Calculated properties

Ag2CuPTe4 (I-4), positive charge carriers (holes); HSE06+SOC; maximum power factor per unit relaxation time (PF/τ) for Seebeck magnitudes ≥ 100 μV/K at room temperature: 3.9 ×10¹⁰ W/(m K² s); maximum power factor per unit relaxation time (PF/τ) for Seebeck magnitudes ≥ 100 μV/K at 600 K: 17 ×10¹⁰ W/(m K² s); maximum power factor per unit relaxation time (PF/τ) for Seebeck magnitudes ≥ 100 μV/K at 900 K: 38 ×10¹⁰ W/(m K² s)
NiCrO4 (Cmcm); r²SCAN+U; elastic compliance S11 at 0 K: 5.58 1/TPa; elastic compliance S22 at 0 K: 8.89 1/TPa; elastic compliance S33 at 0 K: 10.8 1/TPa; elastic compliance S12 at 0 K: -1.88 1/TPa; elastic compliance S13 at 0 K: -2.72 1/TPa; elastic compliance S23 at 0 K: -1.51 1/TPa
ordered PtSe0.5S1.5 (C2/m); r²SCAN+rVV10 (remark: without LO-TO splitting); maximum zone-center phonon frequency (no LO-TO splitting): 348 cm^-1
MnF3 (C2/c), at 600 K; r²SCAN+U; 3rd-order/2nd-order force ratio in percent for thermal displacements with classical statistics: 28; percentage contribution of four-phonon processes to the scattering of heat-carrying phonons: 19; coherence contribution to lattice thermal conductivity in percent: 25
SrCuInS3 (P2_1/m), electrons in the conduction band; r²SCAN+SOC (remark: The undoped crystal's own electrons and holes change the coefficient by 10 μV/K or more up to 10¹⁸ per cm³ at 900 K, and the second set's often at heavier doping and lower temperature too. Those values hang on the gap, and on giving electrons and holes the same relaxation time. r2SCAN usually makes a gap too narrow. HSE06 gives these bands a gap of 1.67 eV); maximum power factor divided by relaxation time at room temperature: 6.1 ×10¹⁰ W/(m K² s); maximum power factor divided by relaxation time at 600 K: 20 ×10¹⁰ W/(m K² s); maximum power factor divided by relaxation time at 900 K: 32 ×10¹⁰ W/(m K² s)
ThNI (P4/nmm), electrons; HSE06+SOC; thermopower at 900 K for a doping level of 1e+18 cm⁻³: -644 uV/K; thermopower at 900 K for a doping level of 1e+19 cm⁻³: -446 uV/K; thermopower at 900 K for a doping level of 1e+20 cm⁻³: -259 uV/K; thermopower at 900 K for a doping level of 1e+21 cm⁻³: -136 uV/K
La3Au3Sb4 (I-43d); r²SCAN+rVV10 (remark: without LO-TO splitting); maximum zone-center phonon frequency (no LO-TO splitting): 153 cm^-1
Ba2(NO3)(OH)3 (P-62m); r²SCAN (remark: signs depend on the cell's orientation); piezoelectric coefficient d11: -6.0 pC/N